Computed values

1. Ti5Si3 (P63/mcm), Li on Ti's site, the lowest of the inequivalent sites: optB86b-vdW on r²SCAN geometries (remark: not checked against measurements) solution energy of Li relative to bulk Li and bulk Ti 1.46 eV
2. NiAl (Pm-3m), Na on Ni's site, rich limits set by the pure elements or spontaneous vacancies, ignoring other compounds: PBEsol on r²SCAN geometries (remark: not checked against measurements) dissolution energy of Na from bulk Na (Ni-rich) 3.37 eV, dissolution energy of Na from bulk Na (Al-rich) 2.25 eV
3. amorphous SiO₂ with one added Ni atom, q = +1, midgap Fermi level, mean over the most stable site in each supercell: DD-PBE0 on r²SCAN geometries (remark: not checked against measurements; a learned potential made the glass) E_sol (ref. free Ni atom) -2.17 eV
4. extra Al atom in organosilicate glass (SiCOH) with CH₂ as a quarter of its bridges, q = +3, midgap Fermi level, mean over the most stable site in each supercell: HSE06 on r²SCAN geometries (remark: not checked against measurements; the glass is a bond-switching model) E_sol (ref. free Al atom) 2.09 eV
5. amorphous W₅₀Si₂₀N₃₀ with one added W atom, geometry-optimized from the largest cavities, site average: PBEsol on r²SCAN geometries (remark: not checked against measurements; a learned potential made the glass; the glass settled further at some sites) formation energy with μ_W = E(bulk W) 0.29 eV
6. interstitial metal atom, Cd, in a-SiN:H with hydrogen concentration of 20 at.%, for q = 0, averaged over cells with only the lowest-energy site of each counted: HSE06 on r²SCAN geometries (remark: not checked against measurements; the glass is a bond-switching model; the glass settled further in some cells) E_sol (ref. free Cd atom) 0.57 eV
7. a-SiN:H with 20 at.% H (Si₄₄N₆₂H₂₆ model), one CO molecule, lowest-energy solute site in one amorphous cell, centred 2.99 Å from the nearest atom of the solute-free host, minimum solute–host separation r(C–H) = 2.55 Å: rev-vdW-DF2 on r²SCAN+rVV10 geometries (remark: not checked against measurements; the glass is a bond-switching model; for the intact gas, which may also react with the glass) solution energy (relative to the free gas, negative if bound) -0.45 eV
8. an extra Ca atom in amorphous Si4O5N2, charge 0, mean over cells' lowest sites: PBEsol on r²SCAN geometries (remark: not checked against measurements; a learned potential made the glass) formation energy with μ_Ca = E(bulk Ca) -2.16 eV, E_sol (ref. free Ca atom) -4.27 eV
9. Ta₂N (tantalum nitride) (P3̄1m), O interstitial defect (Oᵢ), preferred site, O from H₂O with H₂ evolution: RPBE on rescaled r²SCAN geometries (remark: not checked against measurements) solution energy without ZPE correction 1.30 eV, ΔE_sol (with r2SCAN ZPE correction) 1.09 eV
10. V (Im3̄m), H interstitial defect (Hᵢ), most stable position, H coordination: 4 V, H source: H₂(g): RPBE on rescaled r²SCAN geometries (remark: run without spin, though r2SCAN would give the crystal moments) solution energy without ZPE correction -0.24 eV, ΔE_sol (with r2SCAN ZPE correction) -0.12 eV
11. amorphous InGaZnO₄ with one added Cu atom, q = +1, midgap Fermi level, mean over the most stable site in each supercell: DFT (r2SCAN) (remark: not checked against measurements; a learned potential made the glass) formation energy with μ_Cu = E(bulk Cu) -0.53 eV, E_sol (ref. free Cu atom) -4.42 eV
12. TaN (tantalum nitride) (P6̄2m), bound Cl–vacancy pair, with the vacancy on the Ta site,, minimum-energy V_Ta site, Cl neighbors: 1 Ta + 6 N, incl. E_f(V_Ta), μ_Cl from Cl₂(g), μ_Ta from elemental Ta: RPBE on rescaled r²SCAN geometries (remark: not checked against measurements) solution energy without ZPE correction 5.93 eV, ΔE_sol (with r2SCAN ZPE correction) 5.96 eV
13. interstitial metal atom, Ni, in a-SiN:H with hydrogen concentration of 20 at.%, for q = 0, averaged over cells with only the lowest-energy site of each counted: r²SCAN+rVV10 on r²SCAN geometries (remark: not checked against measurements; the glass is a bond-switching model; the glass settled further in some cells) formation energy with μ_Ni = E(bulk Ni) 1.19 eV, E_sol (ref. free Ni atom) -3.65 eV
14. MoN (molybdenum nitride) (Pnma), Ru atom occupying a N lattice site (Ru_N): PBEsol on r²SCAN geometries (remark: not checked against measurements; the perfect host can distort, which makes this less sure) heat of solution of ruthenium (references: bulk Ru, N₂) 7.17 eV
15. OSG (SiCOH) with one methyl group per Si atom (modeled as Si₂₂C₂₂O₃₃H₆₆), one H2 molecule, lowest-energy site in one cell, centered 2.46 Å from the nearest atom of the pristine glass, shortest H–H contact 2.63 Å: r²SCAN on r²SCAN+rVV10 geometries (remark: not checked against measurements; the glass is a bond-switching model) solution energy (relative to the free gas, negative if bound) -0.03 eV
16. glassy Ta₂O₅, one Ar atom, lowest-energy solute site in one amorphous cell, centred 2.51 Å from the nearest atom of the solute-free host, minimum solute–host separation r(Ar–O) = 2.74 Å: r²SCAN+rVV10 (remark: not checked against measurements; a learned potential made the glass) solution energy (relative to the free gas, negative if bound) 0.23 eV, vibrational zero-point contribution to the solution energy E_sol 0.03 eV
17. amorphous Ta₂O₅ with one added Mo atom, q = +4, midgap Fermi level, mean over the most stable site in each supercell: DD-PBE0 on r²SCAN geometries (remark: not checked against measurements; a learned potential made the glass) E_sol (ref. free Mo atom) -7.72 eV
18. amorphous Si₃N₄ with one added Bi atom, q = -1, midgap Fermi level, mean over the most stable site in each supercell: DFT (r2SCAN) (remark: not checked against measurements; a learned potential made the glass; the guest binds to a flaw of the glass in some cells) formation energy with μ_Bi = E(bulk Bi) 4.11 eV, E_sol (ref. free Bi atom) 1.83 eV
19. one Rh interstitial in FSG (SiOF) with 7% F, q = +2, midgap Fermi level, mean over the most stable site in each supercell: r²SCAN+rVV10 on r²SCAN geometries (remark: not checked against measurements; the glass is a bond-switching model) formation energy with μ_Rh = E(bulk Rh) 6.30 eV, E_sol (ref. free Rh atom) 0.51 eV
20. Rh (Fm3̄m), Cl interstitial defect (Clᵢ), ground-state site, Cl–Rh coordination number 6, chlorine uptake from HCl with H₂ evolution: RPBE on rescaled r²SCAN geometries (remark: not checked against measurements; the small cell strains the interstitial, raising its energy) solution energy without ZPE correction 6.21 eV, ΔE_sol (with r2SCAN ZPE correction) 6.24 eV
21. densified non-crystalline SiO₂, one H2O molecule, lowest-energy solute site in one amorphous cell, centred 2.65 Å from the nearest atom of the solute-free host, minimum solute–host separation r(H–O) = 1.98 Å: r²SCAN on r²SCAN+rVV10 geometries (remark: not checked against measurements; the glass is a bond-switching model) solution energy (relative to the free gas, negative if bound) -0.15 eV
22. CoSi₂ (cobalt silicide) (Fm3̄m), Al atom occupying a Si lattice site (Al_Si): PBEsol on r²SCAN geometries (remark: not checked against measurements) solution energy of Al relative to bulk Al and bulk Si 0.37 eV
23. porous organosilicate glass (SiCOH) with a CH3:Si ratio of 2:3 (Si₂₇C₁₈O₄₅H₅₄ model), one HF molecule, lowest-energy solute site in one amorphous cell, centred 2.65 Å from the nearest atom of the solute-free host, minimum solute–host separation r(H–O) = 1.66 Å: PBE0-D3(BJ) on r²SCAN+rVV10 geometries (remark: not checked against measurements; the glass is a bond-switching model) solution energy (relative to the free gas, negative if bound) -0.47 eV
24. TaC (tantalum carbide) (Fm3̄m), Ge interstitial defect (Geᵢ): PBEsol on r²SCAN geometries (remark: not checked against measurements; it pushes an atom of C off its site) heat of solution of Ge from bulk germanium 8.94 eV
25. CuAl₂ intermetallic (I4/mcm), bound Br–vacancy pair, with the vacancy on the Cu site,, Br coordinated by 6 Al and 2 Cu, one Al displaced from its own site onto the Cu sublattice, vacancy formation energy included, Br referenced to Br₂ gas and removed Cu to elemental Cu: RPBE on rescaled r²SCAN geometries (remark: not checked against measurements) solution energy without ZPE correction 2.41 eV, ΔE_sol (with r2SCAN ZPE correction) 2.43 eV
26. an extra La atom in fluorosilicate glass (SiOF) with 7% F, charge +1, Fermi level at mid-gap, mean over cells' lowest sites: DD-PBE0 on r²SCAN geometries (remark: not checked against measurements; the glass is a bond-switching model) E_sol (ref. free La atom) -5.61 eV
27. amorphous sp²-bonded BN, one HF molecule, at one cell's lowest site, centred 2.67 Å from the nearest atom of the undisturbed glass, closest contact H to N 1.68 Å: r²SCAN on r²SCAN+rVV10 geometries (remark: not checked against measurements; the glass is a bond-switching model; for the intact gas, which may also react with the glass) solution energy (relative to the free gas, negative if bound) -0.44 eV
28. an extra Ru atom in organosilicate glass (SiCOH) with two methyl groups to three Si, charge 0, mean over cells' lowest sites: DD-PBE0 on r²SCAN geometries (remark: not checked against measurements; the glass is a bond-switching model) E_sol (ref. free Ru atom) -0.45 eV
29. NiSi (Pnma), S trapped at a vacancy of Si, S next to 6 Ni and 2 Si, including the vacancy's formation, S taken from H2S with release of H2, removed Si referred to the pure element: RPBE on rescaled r²SCAN geometries (remark: not checked against measurements) solution energy without ZPE correction 1.56 eV, ΔE_sol (with r2SCAN ZPE correction) 1.48 eV
30. extra Mo atom in organosilicate glass (SiCOH) with CH₂ as a quarter of its bridges, q = +1, midgap Fermi level, mean over the most stable site in each supercell: r²SCAN+rVV10 on r²SCAN geometries (remark: not checked against measurements; the glass is a bond-switching model) formation energy with μ_Mo = E(bulk Mo) 4.57 eV, E_sol (ref. free Mo atom) -1.42 eV
31. an extra La atom in amorphous SiO2 with one OH group to six Si, charge 0, mean over cells' lowest sites: r²SCAN+rVV10 on r²SCAN geometries (remark: not checked against measurements; the glass is a bond-switching model) formation energy with μ_La = E(bulk La) -1.95 eV, E_sol (ref. free La atom) -6.16 eV
32. cobalt interstitial in methylated silica glass (SiCOH) with two methyls per three silicon atoms, q = -1, midgap Fermi level, mean over the most stable site in each supercell: HSE06 on r²SCAN geometries (remark: not checked against measurements; the glass is a bond-switching model) E_sol (ref. free Co atom) 1.40 eV